At the PET-OMat-S (machine-learned potential) level, anatase (titania) (-3% equibiaxial strain in (110)) shows a lowest optical phonon frequency at Γ (imaginary shown as negative) of 101.8 cm^-1.